Computed values

According to TASK, interstitial C near the interface of SiO$_{2}$ on the polar faces of 4H-SiC (0.7 Å into the 4H-SiC from interface 2, the C face, (000-1), of 4H-SiC against SiO2, bonded to 1 C + 3 Si at charge +2, bonded to 1 C + 1 H + 2 Si at charge -2) (remark: one site in one model; the defect moves or rebonds away from this site; its depth differs with its charge; the same calculation in HSE06 missed its lab check) has an effective correlation energy U (charge 0) of 1.36 eV and an effective correlation energy U (charge -1) of 1.19 eV.
According to HISS, nitrogen substituting for oxygen in amorphous indium gallium zinc oxide (In:Ga:Zn = 2:3:1) (at the oxygen site bound to gallium at 1.84 and 1.87 Å and to indium at 2.07 Å before defect formation) (remark: a learned potential made the glass; not checked against measurements, and a related check on crystals missed; a single hole may be bound too weakly; one site in one model) has an effective correlation energy U of 0.76 eV.
According to HSE06 (relaxed in HSE06), nitrogen substituting for oxygen in amorphous indium zinc oxide with In:Zn = 2:1 (O site, first-shell In at 2.13, 2.17, 2.18 and 2.24 Å in the undefected cell) (remark: a learned potential made the glass; not checked against measurements, and a related check on crystals missed; one site in one model; the glass itself moved as HSE06 relaxed it) has an effective correlation energy U of -0.54 eV.
According to HSE06 (relaxed in HSE06), nitrogen substituting for oxygen in amorphous indium gallium zinc oxide (In:Ga:Zn = 3:1:2) (O site, first coordination shell in the undefected structure: 3 In at 2.03, 2.05, 2.08 Å) (remark: a learned potential made the glass; not checked against measurements, and a related check on crystals missed; one site in one model) has an effective correlation energy U of 1.47 eV.
According to DD-PBE0, interstitial O in amorphous In-Ga oxide (In:Ga = 3:1) (at a site where it rests at charge 0 as a peroxide ion, with O bonded to In at 2.18 Å, In at 2.20 Å, In at 2.37 Å, and O bonded to Ga at 2.14 Å, In at 2.19 Å) (remark: a learned potential made the glass; not checked against measurements, and a related check on crystals missed; a single hole may be bound too weakly; one site in one model) has an effective correlation energy U of -1.58 eV.
According to HISS, (O$_{2}$)_i in a-InZnO (In:Zn = 1:1) (site next to a void, relaxing at q = 0 to triplet O$_{2}$ with no O–metal bonds) (remark: a learned potential made the glass; not checked against measurements, and a related check on crystals missed; one site in one model) has an effective correlation energy U of -0.37 eV.
At the TASK level, interstitial O atom in the vicinity of the a-Al$_{2}$O$_{3}$/a-InGaZn$_{4}$O$_{7}$ interface (on the a-InGaZn$_{4}$O$_{7}$ side, 2.5 Å from interface 2, bonds to In: 3 at charge 0, 3 at charge -2) (remark: one site in one model; includes a wider rearrangement of the stack; the defect moves or rebonds away from this site; not converged with the cell's size; the same calculation in HSE06 missed its lab check) shows an effective correlation energy U (charge -1) of -0.62 eV.
According to HSE06 (relaxed in HSE06), O at an interstitial site in amorphous InGaZnO$_{4}$ formed by cooling at 270 K/ps (at a site where it rests at charge 0 as a peroxide ion, with O bonded to Ga at 1.90 Å, Ga at 2.04 Å, and O bonded to In at 2.31 Å, Zn at 2.31 Å, In at 2.63 Å) (remark: a learned potential made the glass; not checked against measurements, and a related check on crystals missed; one site in one model) has an effective correlation energy U of -0.86 eV.
At the DFT (r2SCAN) level, interstitial O atom in the vicinity of the a-Al$_{2}$O$_{3}$/a-InGaZnO$_{4}$ interface (on the a-InGaZnO$_{4}$ side, 2.3 Å from interface 1, bonds: 2 O at charge +2, 2 Ga and 1 Zn at charge -2) (remark: one site in one model; the defect moves or rebonds away from this site; not converged with the cell's size; the same calculation in HSE06 missed its lab check) shows an effective correlation energy U (charge 0) of 0.86 eV.
At the HISS level, nitrogen substituting for oxygen in amorphous indium gallium oxide with In:Ga = 1:5 (O site, first coordination shell in the undefected structure: 3 Ga at 1.80, 1.85, 1.95 Å) (remark: a learned potential made the glass; not checked against measurements, and a related check on crystals missed; a single hole may be bound too weakly; one site in one model) shows an effective correlation energy U of 1.47 eV.
At the hybrid DFT (HSE06) level, a dangling bond on an Al atom bonded to three N, near Si$_{3}$N$_{4}$/polar-Al$_{0.25}$Ga$_{0.75}$N interfaces (0.7 Å from interface 1 on the Al$_{0.25}$Ga$_{0.75}$N side, metal-face Al$_{0.25}$Ga$_{0.75}$N(0001) in contact with Si$_{3}$N$_{4}$) (remark: one site in one model; this method failed its lab check on Si and SiC) shows an effective correlation energy U (charge 0) of 0.81 eV.
According to HSE06 (relaxed in HSE06), N on O's site in amorphous In-Ga-Zn oxide (In:Ga:Zn = 5:1:6) (at an O site originally bonded to Ga at 1.82 Å, Zn at 1.85 Å, In at 2.06 Å) (remark: a learned potential made the glass; not checked against measurements, and a related check on crystals missed; one site in one model) has an effective correlation energy U of -0.26 eV.